Calculated properties

| Formula | Case | Method | Remark | Defect charge stable across the Si bandgap [e] |
|---|---|---|---|---|
| O vacancy with added S near the interface of HfO2/SiO2 on Si(001) | d = 0.1 Å from interface 1 (upper Si(001)/a-SiO2 interface) into amorphous SiO2 | HISS | one site in one model; shallow levels aren't counted; includes a wider rearrangement of the stack | 0.00 |